First-principles data

YPt2Si (space group Pnma) by DFT-r2SCAN -> R at λ = 450 nm 48 %, R at λ = 550 nm 51 %, R at λ = 633 nm 50 %, R at λ = 650 nm 50 %